Computed values

orthorhombic ZrIr in Cmcm | r²SCAN | ρλ along the worst axis: 47.1 ×10⁻¹⁶ Ω m²
CaLaPt in Amm2 | r²SCAN | ρλ along the worst axis: 33.6 ×10⁻¹⁶ Ω m²
tetragonal Sc12TiIn3 in P4/mmm | r²SCAN | ρλ along the worst axis: 54.7 ×10⁻¹⁶ Ω m² | spin polarization of the current: 44 %
Hf2ZrFe in Cmcm | r²SCAN | ρλ along the worst axis: 31.5 ×10⁻¹⁶ Ω m²
orthorhombic TiZn6Al in Cmmm | r²SCAN | ρλ along the worst axis: 18.4 ×10⁻¹⁶ Ω m²
monoclinic Co2GeP in P21/c | r²SCAN | ρλ along the worst axis: 79.1 ×10⁻¹⁶ Ω m²
tetragonal Sr2MgAg3Ge4 in P-4m2 | r²SCAN | ρλ along the worst axis: 34.5 ×10⁻¹⁶ Ω m²
hexagonal Ti3Cu4Si2 in P-62m | r²SCAN | ρλ along the worst axis: 28.3 ×10⁻¹⁶ Ω m²
orthorhombic YSb2 in Pnma | r2SCAN+rVV10 | ρλ along the worst axis: 59.5 ×10⁻¹⁶ Ω m²
V4WRu5 in P4/mmm | r²SCAN | ρλ along the worst axis: 19.9 ×10⁻¹⁶ Ω m² | spin polarization of the current: 14 %
BaSrAl in Cmcm | r²SCAN | ρλ along the worst axis: 77.2 ×10⁻¹⁶ Ω m² | spin polarization of the current: -36 %
Y3PdIn3Ge2 in P-62m | r²SCAN | ρλ along the worst axis: 25.8 ×10⁻¹⁶ Ω m²
CaZnIn3 in I4mm | r²SCAN | ρλ along the worst axis: 61.7 ×10⁻¹⁶ Ω m²
La4Ni2InGe4 in C2/m | r²SCAN | ρλ along the worst axis: 55.4 ×10⁻¹⁶ Ω m²
Y10RuAl3 in P63/mmc | r²SCAN | ρλ along the worst axis: 53.0 ×10⁻¹⁶ Ω m²
CaPt3Ga2 in P6/mmm | r²SCAN | ρλ along the worst axis: 39.8 ×10⁻¹⁶ Ω m²